antipolar Hf0.5Zr0.5O2 (orthorhombic, Pbca, No. 61) with cation-site occupancies of 6.25% Gd and 3.12% Ce and a compensating O-site vacancy fraction of 1.56%, cell and ions relaxed to zero stress, single Zr15Hf14Gd2CeO63 SQS cell / r2SCAN+rVV10 (remark: not checked against measurements) / shortest edge of the pseudocubic cell: 5.051 Å / middle edge of the pseudocubic cell: 5.111 Å / longest edge of the pseudocubic cell: 5.260 Å
monoclinic P21/c phase of HfO2 with 6.25 cat.% Si and an uncompensated O-vacancy site fraction of 3.12%, cell and ions relaxed to zero stress, single Hf30Si2O62 SQS cell / hybrid DFT (HSE06) (remark: not checked against measurements) / shortest edge of the pseudocubic cell: 5.117 Å / middle edge of the pseudocubic cell: 5.129 Å / longest edge of the pseudocubic cell: 5.322 Å
indium-doped HfO2, monoclinic P21/c polymorph, 6.25% cation-site substitution, 1.56% of O sites vacant as compensation, in-plane cell vectors of the polar phase's (111) plane scaled by +2% biaxial strain, own orientation of lowest energy, one special quasi-random Hf30In2O63 cell / DFT-LDA (remark: not checked against measurements) / shortest edge of the pseudocubic cell: 4.897 Å / middle edge of the pseudocubic cell: 5.060 Å / longest edge of the pseudocubic cell: 5.261 Å
tetragonal (P42/nmc) Hf0.5Zr0.5O2 with Y on 3.12% of the cation sites and H on 1.56% of the anion sites, stress-free, one quasi-random Zr16Hf15YO63H cell / DFT-LDA (remark: not checked against measurements) / shortest edge of the pseudocubic cell: 5.023 Å / middle edge of the pseudocubic cell: 5.025 Å / longest edge of the pseudocubic cell: 5.108 Å
monoclinic (P21/c) Hf0.5Zr0.5O2 with Al on 6.25% and Sc on 6.25% of cation sites and compensating vacancies on 3.12% of O sites, cell and ions relaxed to zero stress, single Hf14Zr14Al2Sc2O62 SQS cell / hybrid DFT (HSE06) (remark: not checked against measurements) / shortest edge of the pseudocubic cell: 5.112 Å / middle edge of the pseudocubic cell: 5.151 Å / longest edge of the pseudocubic cell: 5.291 Å
yttrium-doped Hf0.5Zr0.5O2, monoclinic P21/c polymorph, 12.5% cation-site substitution, 3.12% of O sites vacant as compensation, in-plane cell vectors of the polar phase's (001) plane scaled by +2% biaxial strain, own orientation of lowest energy, one special quasi-random Hf14Zr14Y4O62 cell / DFT (PBEsol) (remark: not checked against measurements) / shortest edge of the pseudocubic cell: 5.168 Å / middle edge of the pseudocubic cell: 5.174 Å / longest edge of the pseudocubic cell: 5.350 Å
magnesium-doped ZrO2, monoclinic P21/c polymorph, 6.25% cation-site substitution, 3.12% of O sites vacant as compensation, in-plane cell vectors of the polar phase's (001) plane scaled by 0% biaxial strain, own orientation of lowest energy, one special quasi-random Zr30Mg2O62 cell / r2SCAN+rVV10 (remark: not checked against measurements) / shortest edge of the pseudocubic cell: 5.067 Å / middle edge of the pseudocubic cell: 5.239 Å / longest edge of the pseudocubic cell: 5.300 Å
scandium-doped HfO2, monoclinic P21/c polymorph, 6.25% cation-site substitution, 1.56% of O sites vacant as compensation, in-plane cell vectors of the polar phase's (111) plane scaled by +1% biaxial strain, own orientation of lowest energy, one special quasi-random Hf30Sc2O63 cell / DFT (PBEsol) (remark: not checked against measurements) / shortest edge of the pseudocubic cell: 4.910 Å / middle edge of the pseudocubic cell: 5.069 Å / longest edge of the pseudocubic cell: 5.272 Å
tetragonal (P42/nmc) ZrO2 with Zn on 3.12% of the cation sites and compensating vacancies on 1.56% of the O sites, stress-free, one quasi-random Zr31ZnO63 cell / DFT (r2SCAN) (remark: not checked against measurements) / shortest edge of the pseudocubic cell: 5.095 Å / middle edge of the pseudocubic cell: 5.095 Å / longest edge of the pseudocubic cell: 5.217 Å
magnesium-doped HfO2, monoclinic P21/c polymorph, 3.12% cation-site substitution, 1.56% of O sites vacant as compensation, in-plane cell vectors of the polar phase's (001) plane scaled by -2% biaxial strain, own orientation of lowest energy, one special quasi-random Hf31MgO63 cell / DFT (r2SCAN) (remark: not checked against measurements) / shortest edge of the pseudocubic cell: 4.927 Å / middle edge of the pseudocubic cell: 5.134 Å / longest edge of the pseudocubic cell: 5.361 Å
ZrO2:Si (6.25 cat%) in the monoclinic P21/c phase, in-plane cell vectors of the polar phase's (001) plane scaled by 0% biaxial strain, own orientation of lowest energy, one special quasi-random Zr30Si2O64 cell / DFT-LDA (remark: not checked against measurements) / shortest edge of the pseudocubic cell: 5.004 Å / middle edge of the pseudocubic cell: 5.237 Å / longest edge of the pseudocubic cell: 5.318 Å
tetragonal P42/nmc ZrO2 with Mn substituting 3.12% of the cation sites and charge-compensating vacancies on 1.56% of the O sites, cell and ions relaxed to zero stress, single Zr31MnO63 SQS cell / r2SCAN+rVV10 (remark: not checked against measurements) / shortest edge of the pseudocubic cell: 5.083 Å / middle edge of the pseudocubic cell: 5.083 Å / longest edge of the pseudocubic cell: 5.188 Å
Mo-doped antipolar o-ZrO2 (Pbca) with 12.5% Mo and 6.25% compensating vacancies, both as fractions of the cation sites, cell and ions relaxed to zero stress, single Zr26Mo4O64 SQS cell / DFT (r2SCAN) (remark: not checked against measurements) / shortest edge of the pseudocubic cell: 4.996 Å / middle edge of the pseudocubic cell: 5.089 Å / longest edge of the pseudocubic cell: 5.251 Å
titanium-doped HfO2, orthorhombic, space group Pbcn (No. 60), 6.25% cation-site doping, in-plane cell vectors of the polar phase's (001) plane scaled by -3% biaxial strain, own orientation of lowest energy, one special quasi-random Hf30Ti2O64 cell / DFT (PBEsol) (remark: not checked against measurements) / shortest edge of the pseudocubic cell: 4.849 Å / middle edge of the pseudocubic cell: 5.062 Å / longest edge of the pseudocubic cell: 5.777 Å
cadmium-doped ZrO2, monoclinic P21/c polymorph, 9.38% cation-site substitution, 4.69% of O sites vacant as compensation, cell and ions relaxed to zero stress, single Zr29Cd3O61 SQS cell / r2SCAN+rVV10 (remark: not checked against measurements) / shortest edge of the pseudocubic cell: 5.168 Å / middle edge of the pseudocubic cell: 5.185 Å / longest edge of the pseudocubic cell: 5.323 Å
HfO2 in the antipolar orthorhombic phase, space group Pbca (No. 61), film constrained in plane to the (111) net of the polar phase, biaxially strained by -1%, in its own energetically favored orientation / r2SCAN+rVV10 (remark: not checked against measurements) / shortest edge of the pseudocubic cell: 4.980 Å / middle edge of the pseudocubic cell: 5.029 Å / longest edge of the pseudocubic cell: 5.203 Å